Simulation summary

| Crystal | Symmetry | System | Method | Ionization potential [eV] |
|---|---|---|---|---|
| monoclinic lead selenate | - | (001) facet, 10.5 Å film | r²SCAN+rVV10 | 7.82 |
| orthorhombic strontium oxide (SrO$_3$) | Aea2 | (100) facet, 11.7 Å film | DFT-PBEsol | 4.06 |
| thallium copper selenide (TlCu$_3$Se$_2$) | - | film with its surfaces parallel to the (100) planes, about 14 Å thick, with S for the outermost Se | optPBE-vdW | 4.11 |
| orthorhombic rubidium titanium fluoride (Rb$_2$TiF$_5$) | Immm | (100) facet, 10.0 Å film | optB88-vdW | 1.46 |